Formula  Space group  Method  Result
BaCu2In  R-3m  r2SCAN  Ba-5d N(E_F) per eV per Ba atom 0.69; Cu-3d N(E_F) per eV per Cu atom 0.12; In-5s N(E_F) per eV per In atom 0.037; In-5p N(E_F) per eV per In atom 0.84
Sc8Ge3BiTe4  R-3m  r2SCAN  density of states at the Fermi energy 0.21 per eV per atom